First-principles data

Calculations on a surface Mo atom (bonded to O and 10 Mo, and to C of the adsorbate; 1.0 Å below the adsorbate-free surface's top heavy atom) beside reacted ZnEt2 (split into C2H5Zn (on Mo) and C2H5 (on Mo)) on Mo(110) surface with a 1/2 ML (2×1) oxygen overlayer in threefold sites (areal coverage of 0.89 per square nanometer) with RPBE ΔSCF on r2SCAN+rVV10 geometries (remark: its lab check passed, but had no case like this; other products may be lower) yield a Mo 3d5/2 core-level binding energy relative to EF (calibrated against one experimental peak) of 228.10 eV and a Mo 3d5/2 BE shift from the substrate signal of 0.20 eV.